Computed values

Calculations on Cl2 N2 S3 (P2_1) with PBE+D3 yield a magnetization M of 0.00 μB per atom.